{"formula": "amorphous In-Zn oxide (In:Zn = 1:1)", "case": "O atom (bonded to 3 In and 1 Zn; to 4 In without the defect; 3.51 Å from the defect) at interstitial H (charge +1; as a hydroxyl; nearest metals In at 2.5 Å, In at 2.7 Å, In at 2.7 Å, Zn at 2.8 Å and Zn at 2.9 Å)", "xc": "HSE06 on r2SCAN geometries", "remark": "such values missed their lab check; a learned potential made the glass; includes a lasting rearrangement of the glass", "oxygen-17 quadrupolar coupling C_Q [MHz]": 2.49}
{"formula": "Si(100)-(2×1) with one OH and one H coadsorbed on each dimer in a non-alternating arrangement along the row", "case": "surface Si atom (bonded to O and 2 Si, and to O of the adsorbate; 1.5 Å below the adsorbate-free surface's top heavy atom) beside reacted CO2 (inserted into a surface Si-Si bond), θ = 0.85 nm⁻²", "xc": "HSE06 ΔSCF on r2SCAN+rVV10 geometries", "remark": "other products may be lower", "Si 2p3/2 binding energy (referenced to the vacuum level of the adsorbate-free surface, calibrated to one measured line) [eV]": 105.46, "Si 2p3/2 BE shift from the substrate signal [eV]": 1.78}
{"formula": "low quartz (SiO2)", "case": "N at the O position, lowest formation energy configuration for each q", "xc": "r2SCAN meta-GGA", "remark": "not checked against measurements", "defect relaxation volume in charge state -1 at E_F = E_VBM [Å3]": 4.5, "relaxation volume ΔV_rel of the -1 charge state, Fermi energy at the conduction band edge [Å3]": -10.4, "strain derivative of the defect formation energy, dE_f/dε, for biaxial tension in the (001) plane, q = -1, E_F at the VBM [meV/%]": -26, "lowest slope of formation energy vs. tensile strain among defect orientations, uniaxial stress along [100], charge -1, Fermi level at the valence band maximum [meV/%]": -17, "max. dE_f/dε over orientations (uniaxial stress ∥ [100], tensile ε > 0, q = -1, E_F = E_VBM) [meV/%]": -6}
{"formula": "gas-phase reaction CH2NCCH → CHCNCH + H", "xc": "r2SCAN+rVV10//PBE0-D3(BJ)", "ΔH_298K of reaction [kJ mol⁻¹]": 396.6}
{"formula": "Ga2O3 in the amorphous state", "case": "Ga atom (bonded to 4 O; to 5 O without the defect; 2.07 Å from the defect) at an O vacancy (charge +2; the missing O was bonded to 3 Ga; nearest metals Ga at 2.1 Å, Ga at 2.4 Å, Ga at 3.0 Å, Ga at 3.2 Å and Ga at 3.5 Å)", "xc": "HSE06 on r2SCAN geometries", "remark": "such values missed their lab check; a learned potential made the glass; the structure isn't a minimum in HSE06; includes a lasting rearrangement of the glass", "⁷¹Ga C_Q [MHz]": 25.6}
{"formula": "the aqueous conversion of [Fe(C2H5O7P2)(OH)(H2O)3]⁻ (octahedral, sextet, ligand bound by 2 phosphoryl O, protonated at alcohol O and phosphoryl O) to [Fe(C2H5O7P2)(OH)(H2O)2]⁻ (trigonal bipyramidal, sextet, ligand bound by 2 phosphoryl O, protonated at alcohol O and phosphoryl O)", "case": "balanced by liquid water; ligand, in any protonation state: 1-hydroxyethane-1,1-diphosphonate", "xc": "LC-ωPBE-D3(BJ)/SMD//B3LYP-D4 with no outer waters", "remark": "not checked against measurements", "ΔG°(25 °C) [kJ mol⁻¹]": 2.6}
{"formula": "the reaction Ni(CH2CHCH2)(Cp)* → Ni(CH2CHCH2)* + (Cp)* on Al/Ni-terminated NiAl(110) precovered with 12.8 Al per nm²", "case": "0.94 nm² cell", "xc": "harmonic transition-state theory on rev-vdW-DF2", "remark": "this method missed its lab check on clean surfaces' barriers; DFT didn't follow the whole path", "log10 of the rate constant of the forward reaction in s⁻¹ at 200 °C": 8.0, "log10 of the rate constant of the forward reaction in s⁻¹ at 300 °C": 8.9, "log10 of the rate constant of the forward reaction in s⁻¹ at 400 °C": 9.5, "log10 of the reactive sticking coefficient at 300 °C": -2.1}
{"formula": "chlorine–niobium neutral-atom pair in isolation", "case": "lowest state identified, spin-unrestricted SCF", "xc": "scalar-relativistic Hartree-Fock", "remark": "unlike r2SCAN's", "net unpaired electron count at an internuclear distance of 1.4 Å": 2, "net unpaired electron count at an internuclear distance of 1.5 Å": 2, "net unpaired electron count at an internuclear distance of 1.6 Å": 4}
{"formula": "the aqueous equilibrium [SbCl3(OH)]⁻ + H2O ⇌ [SbCl3(OH)2]²⁻ + H⁺", "xc": "r2SCAN-D4/SMD//B3LYP-D4 with 12 explicit outer waters", "remark": "the same calculation in ωB97M-V/SMD missed its lab check; the method's mean absolute error on like measurements is 2.6 log units; a species often fell apart among outer waters", "acid dissociation constant (pKa) at 25 °C": 1.3}
{"formula": "beta-Si3N4", "case": "complex of O at the N position and an interstitial O atom, charge 0, spin 1/2, on the N site with 3 Si at a mean 1.73 Å, about Cs symmetry, nucleus: Si with 4 N at 1.71 to 1.77 Å, 2.92 Å from the atom with the most spin, mean of 2 alike", "xc": "DD-PBE0 on HSE06 geometries", "remark": "the isotropic part lacks core polarization", "²⁹Si a_iso [MHz]": 8.43, "b(²⁹Si) (A∥ = a + 2b) [MHz]": -0.81}
{"formula": "Si-Si bond oxidation by peracetic acid in water (Si cluster model SiHF2-SiH3)", "case": "3 extra explicit H2O, [etchant] = 1 M, multistep oxidation pathway", "xc": "ωB97M-V/C-PCM//B3LYP-D4", "remark": "this method missed its lab check; in ωB97M-V/SMD it lies below a neighboring minimum, so is no barrier from that side", "ΔG‡(TS1) vs. separated reactants (Si–O formation + H transfer, 25 °C) [kJ mol⁻¹]": 35.3}
{"formula": "gas-phase reaction GeCl3(NEt2) → GeCl3(NHEt) + C2H4", "xc": "ωB97M(2)//PBE0-D3(BJ)", "remark": "not checked against measurements", "H_TS − H_reactants at 298 K, single step [kJ mol⁻¹]": 300.2}
{"formula": "amorphous ternary oxide containing indium and gallium in a mole ratio of 3 to 1", "case": "In atom (bonded to 6 O at 2.06 to 2.55 Å), pristine, quenched model 3", "xc": "r2SCAN with semicore states", "remark": "such values missed their lab check, which had only other elements; a learned potential made the glass", "¹¹⁵In quadrupole coupling C_Q (eQV_zz/h) [MHz]": -345}
{"formula": "Ni on Se's site in free-standing monolayer InSe", "xc": "r2SCAN+rVV10", "remark": "the same atoms are lower as another defect; such values missed their lab check", "(+1/0) charge transition level above the VBM [eV]": -0.04, "(+1/0) charge transition level below the CBM [eV]": 2.12, "CTL (+1/0) w.r.t. vacuum [eV]": -6.31, "(0/-1) charge transition level above the VBM [eV]": 2.05, "(0/-1) charge transition level below the CBM [eV]": 0.02, "CTL (0/-1) w.r.t. vacuum [eV]": -4.22}
{"formula": "a-Ta2O5 (4.7 OH/nm²)", "case": "reaction O-H* + MoO2Cl2 → O-MoO2Cl* + HCl at a full inhibitor layer of butanethiol (bound by BuSH + OH* → C4H9S* + H2O; 3.1 per nm²), less one molecule per cell,, 1.27 nm² supercell", "xc": "r2SCAN+rVV10", "remark": "an unconfirmed saddle; one patch of a glass that a learned potential made; the slab has a lower form", "partial charge of the reacting O atom at the transition state from Bader analysis [e]": -1.25, "partial charge of the reacting H atom at the transition state from Bader analysis [e]": 0.52, "partial charge of the reacting Mo atom at the transition state from Bader analysis [e]": 2.59, "partial charge of the reacting Cl atom at the transition state from Bader analysis [e]": -0.58}
{"formula": "clean W(110) surface", "case": "C atom (in C2H6N; bonded to 3 H and N; one of 2 alike) of the adsorbed product of the step SiMe3(NMe2) → SiMe3* + NMe2*, θ = 0.88 nm⁻²", "xc": "PBEsol ΔSCF on r2SCAN+rVV10 geometries", "remark": "not checked against measurements; the product may have lower forms", "C 1s core-electron binding energy shift (ΔCEBE) from C with 3 H and one N as bonded neighbours in an isolated DMATMS molecule, adsorbate-free work function added [eV]": -0.96}
{"formula": "gas-phase reaction Si(iBu)F3 → SiHF3 + Me2C=CH2", "xc": "CCSD(T)//PBE0-D3(BJ)", "remark": "not checked against measurements", "H_TS − H_reactants at 298 K, single step [kJ mol⁻¹]": 313.7}
{"formula": "reaction Ir(Me-amd)* → Ir(CH3NC(CH3)NCH2)* + H* on Al/Ir-terminated IrAl(110)", "case": "Me-amd: N,N'-dimethylacetamidinate", "xc": "r2SCAN+rVV10//rev-vdW-DF2", "remark": "this method puts whole depositions too far uphill", "energy change of the surface reaction, each species adsorbed on its own [eV]": -0.48}
{"formula": "In2O3 in the amorphous state", "case": "O atom (bonded to 3 In; 2.46 Å from the defect) at an O vacancy holding two H (charge +2; as one H on metal and a hydroxyl; the missing O was bonded to 4 In; nearest metals In at 2.1 Å, In at 2.5 Å, In at 2.8 Å, In at 2.9 Å and In at 3.5 Å)", "xc": "r2SCAN meta-GGA", "remark": "such values missed their lab check; a learned potential made the glass", "oxygen-17 quadrupolar coupling C_Q [MHz]": 4.87, "EFG tensor asymmetry": 0.18}
{"formula": "dissociative electron attachment to gas-phase Ni(CO)3(N2) producing Ni(CO)3⁻ and N2", "xc": "PBE0-D3(BJ)//ωB97X-D3(BJ)", "remark": "not checked against measurements", "0 K thermochemical threshold energy [eV]": -0.93}
{"formula": "S in place of O at the 180° domain wall on (010) in polar orthorhombic (Pca21) Hf0.5Zr0.5O2", "case": "with the tetragonal pattern reversed and the polar layers in register, which is locally Pbca, cations ordered in planes that alternate along c, charge 0, defect at (0.25, 0.75, 0.25) of the non-polar parent's cell, 3-fold O site, one defect per 53 Å² of wall", "xc": "r2SCAN on r2SCAN+rVV10 geometries", "remark": "not checked against measurements", "E_bind (defect–wall, positive when attractive) [eV]": 0.061, "unsigned energy difference of the defect between the two domains [eV]": 0.000}
{"formula": "gaseous ZrCl(OEt)", "case": "name: chloro(ethoxo)zirconium", "xc": "ωB97M-V//ωB97X-D3(BJ)", "remark": "the singlet is spin-contaminated, so the true gap may differ much; a ground state's spin is unsure", "relative electronic energy of the singlet (triplet = 0) [eV]": 0.02}
{"formula": "atomic carbon adsorbed as a layer on Si-terminated tetragonal WSi2(112)", "case": "surface cell area 1.24 nm²", "xc": "rev-vdW-DF2", "work function at an adsorbate density of 0.8 nm⁻² [eV]": 4.68, "average Bader charge per adsorbate at a coverage of 0.8 nm⁻² [e]": -1.98}
{"formula": "alpha-TeO2", "case": "Cr at the Te position", "xc": "r2SCAN with HSE06 band edges", "remark": "such peaks were too low in GaN; this method missed its lab check on levels", "peak photon energy emitted if electron capture by the 0 charge state is radiative [eV]": 1.15}